## formation of cyclo[CH2CH2CH2CH2CH]* and H* from cyclo[CH2CH2CH2CH2CH2]* on the CoSi2(110) facet with Co/Si termination
optB88-vdW//rev-vdW-DF2 results
remark: the same calculation in rev-vdW-DF2 missed its lab check
forward activation barrier from the adsorbed reactant: 1.04 eV
energy of the activated complex relative to the reactant in the gas phase: 0.44 eV